Calculated properties

We ran optB88-vdW//rev-vdW-DF2 on conversion of one Mo(C6H6)2(g) with 3 (CH3)3CNH2(g) to Mo(s), releasing 3 CH3CN(g) and 9 C2H4(g) (remark: this method missed its lab check, putting depositions too far uphill) and found that its Gibbs free energy of reaction at 300 °C and 1 bar partial pressure of each gas is -0.11 eV.